r2SCAN predicts that pyrochlore-type indium disilicate has a static εr of 18.2.
r2SCAN gives InAcTe2 (space group P21/m) a static εr of 26.6.
r2SCAN predicts that HfNa2Br6 (space group C2/m) has a static εr of 7.4.
PBEsol gives CdCaCs2P2 (space group P-4m2) (remark: doubtful) a static εr of 13.1.